First-principles data

trigonal ZrCuS2 (space group P3m1, #156) / r2SCAN meta-GGA / mean voltage with Li down to 0.05 V: 1.00 V / capacity for Li down to 0.05 V: 490 mAh/g / change of volume with Li down to 0.05 V: 74 %
Cu3Sc5S4 (space group R-3m) / r2SCAN meta-GGA / mean voltage with Li down to 0.05 V: 0.25 V / capacity for Li down to 0.05 V: 394 mAh/g / change of volume with Li down to 0.05 V: 62 %